Simulation summary

Crystal & Space group & Method & Result \\
\hline
CaNi$_{4}$O$_{8}$ & R$\bar{3}$m & HSE06 hybrid DFT & magnetic moment 0.15 μ_B/atom \\
In4Al2PSb5 & P3m1 & DFT-LDA & cell volume per atom 30.4 Å3/atom \\